DFT results

compound & space group & method & N(E) within ~0.4 eV of E$_F$ [states/eV per atom] \\
\hline
Mg$_2$ZrPt$_3$ & P4/mmm, No. 123 & LAK & 0.473 \\